Calculations on tetragonal LaAu4Sn3 in P4/mmm with PET-OMat-S (machine-learned potential) yield a formation energy of -0.40 eV/atom. Calculations on tetragonal BaLa2MgS5 in I4/mcm with DFT (r2SCAN) yield a formation energy of -2.33 eV/atom. With DFT (LDA), we obtain for trigonal Ag3AlGa2S6 in P31c (remark: doubtful: it includes the strain energy of another functional's geometry) a formation energy of -0.57 eV/atom. With DFT (r2SCAN), we obtain for monoclinic ordered PtNiGe1.5Si0.5 in Pm a formation energy of -0.43 eV/atom.